Formula  System  Theory  Remark  Result
InGaZnO4 (amorphous, quench rate = 3 K/ps)  In atom (bonded to 5 O; 3.77 Å from the defect) at an O vacancy (charge 0; the missing O was bonded to 1 Ga and 3 Zn; nearest metals Ga at 1.6 Å, Zn at 1.8 Å, Zn at 1.8 Å, Zn at 3.1 Å and Ga at 3.4 Å)  HSE06 on r²SCAN geometries  such values missed their lab check, which had only other elements; a learned potential made the glass  ¹¹⁵In C_Q 279 MHz
HfF4(100) surface  reaction Hf* + 4 F* + 3 CF3COOH(g) → Hf vacancy + HfF(CF3COO)3(g) + 3 HF(g) at a top Hf atom (originally bonded to 6 F), 1.52 nm² surface cell  rev-vdW-DF2//r²SCAN+rVV10  r2SCAN+rVV10 missed its lab check on which materials etch  overall ΔE per removed atom 3.36 eV
amorphous SiO2 with 4.1 OH per nm²  C atom (in C11H24N3Zr; bonded to 3 H and N; C-N 1.44 Å; one of 2 alike) of reacted ZrCp(NMe2)3 (turned into C11H24N3Zr (with H from the slab, on O)), coverage 0.69 per nm²  PBEsol ΔSCF on r²SCAN+rVV10 geometries  not checked against measurements; one small patch, and a learned potential made the glass; the surface is metastable, as it has a lower form; other products may be lower  ΔBE(C 1s) relative to C bound to 3 H and N in CpZr(NMe2)3 vapor -0.59 eV
freestanding AlN thin film with (0001) orientation and 10 cation layers derived from the wurtzite structure (P63mc)  2×2 cell, with 1 × (N³⁻ added on the positive face and N³⁻ taken off on the negative face) per 33 Å² cell  r²SCAN+rVV10  not checked against measurements  average Bader charge per cation in cation layer 7 from the P+ surface 2.42 e; average Bader charge per cation in cation layer 8 from the P+ surface 2.42 e; average Bader charge per cation in cation layer 9 from the P+ surface 2.42 e; average Bader charge per cation in cation layer 10 from the P+ surface 2.29 e